MgCO3(110) surface (space group Pnma, orthorhombic), 4.7 Å thick / SevenNet-0 (machine-learned potential) / surface formation energy 0.5 J m-2